Computed values

a mean-field microkinetic model on r2SCAN+rVV10//rev-vdW-DF2 (worse than guessing on published processes) predicts that thermal ALD of Ni on Ni(111) from Ni(dmap)2, then H2O (doses: 10 Pa for 2 s then 100 Pa for 10 s, with 5 s purges, dmap: 1-dimethylamino-2-propoxide) (remark: this model missed its lab check; the model has no sink for the precursor's carbon, so any that stays limits growth) has a lower limit of the ALD temperature window (scanned from 50 to 400 °C) of 275 °C.

a mean-field microkinetic model on rev-vdW-DF2 (worse than guessing on published processes) gives thermal atomic layer deposition of Co on Co(0001) using Co(CO)3(NO), O2 and NH3, pulsed in that order (doses: 10 Pa for 2 s then 100 Pa for 10 s then 100 Pa for 10 s, with 5 s purges) (remark: this model missed its lab check; may miss an oxide, with no Hubbard U; the model has no sink for the precursor's carbon, so any that stays limits growth; rests on which adsorbates are assumed to crowd each other; the precursor may go on decomposing, so the real window may end far lower; the film may be impure; by-products leave only because the model's crowding weakens their binding) a lower limit of the ALD temperature window (scanned from 50 to 400 °C) of 50 °C.

a mean-field microkinetic model on RPBE//rev-vdW-DF2 (worse than guessing on published processes) gives thermal ALD of Ir on Ir(211) from Ir(C2H4)2Cp, then NH3 (doses: 10 Pa for 2 s then 100 Pa for 10 s, with 5 s purges) (remark: this model missed its lab check; every site acts as a step edge in the model; the precursor already loosens a ligand as it lands; the model has no sink for the precursor's carbon, so any that stays limits growth; near this end, a gap in growth may be false, as a full layer can jam in the model) a lower limit of the ALD temperature window (scanned from 50 to 400 °C) of 325 °C.

a mean-field microkinetic model on rev-vdW-DF2 (worse than guessing on published processes) gives thermal ALD of Rh on Rh(211) from Rh(cod)Cp, then O2, then H2 (doses: 10 Pa for 2 s then 100 Pa for 10 s then 100 Pa for 10 s, with 5 s purges, cod: 1,5-cyclooctadiene) (remark: this model missed its lab check; every site acts as a step edge in the model; the precursor already loosens a ligand as it lands; the model has no sink for the precursor's carbon, so any that stays limits growth; saturation is unsure, as dense layers rebuild the surface; the precursor may go on decomposing, so the real window may end far lower; the film may be impure; near this end, the cycles swing, perhaps falsely, and their mean is taken) a lower limit of the ALD temperature window (scanned from 50 to 400 °C) of 175 °C.

a mean-field microkinetic model on optB88-vdW//rev-vdW-DF2 (worse than guessing on published processes) gives the Mo(EtBz)2/H2O thermal ALD process for Mo on Mo(111) (doses: 10 Pa for 2 s then 100 Pa for 10 s, with 5 s purges, PhEt: ethylbenzene) (remark: this model missed its lab check; the precursor already loosens a ligand as it lands; the model has no sink for the precursor's carbon, so any that stays limits growth; saturation is unsure, as dense layers rebuild the surface; near this end, growth that counts as self-limited may still rise with the dose) a lower limit of the ALD temperature window (scanned from 50 to 400 °C) of 375 °C.

a mean-field microkinetic model on r2SCAN+rVV10//rev-vdW-DF2 (worse than guessing on published processes) predicts that a three-step thermal ALD process for MoSi2 with a MoCl4 dose, a SiH4 dose and a H2 dose, in that order, on Mo/Si-terminated tetragonal MoSi2(110) (doses: 10 Pa for 2 s then 100 Pa for 10 s then 100 Pa for 10 s, with 5 s purges) (remark: this model missed its lab check; a dose's limit may be the assumed depth at some temperatures) has a lower limit of the ALD temperature window (scanned from 50 to 400 °C) of 200 °C.

a mean-field microkinetic model on optB88-vdW//rev-vdW-DF2 (worse than guessing on published processes) predicts that thermal ALD of Pt on Pt(111) from PtF6, then NH3 (doses: 10 Pa for 2 s then 100 Pa for 10 s, with 5 s purges) (remark: this model missed its lab check; saturation is unsure, as dense layers rebuild the surface; near this end, the outcome rests on a by-product's vapour pressure, which is very unsure) has a lower limit of the ALD temperature window (scanned from 50 to 400 °C) of 175 °C.